Calculated properties

formula	space group	case	theory	result
ZnTiNb2O8	No. 3	neutral Ti interstitial, 24-site supercell	r²SCAN+rVV10	total magnetization of the cell 2.056 Bohr magnetons; highest spin moment of any atom 0.651 Bohr magnetons
Nb5Pd2 (100)	No. 139	slab thickness = 6.6 Å	r2SCAN meta-GGA	average nearest-neighbour interatomic distance 2.698 Å; height difference between the highest and lowest nuclei in the film 5.176 Å; minimum distance between any two atoms 2.637 Å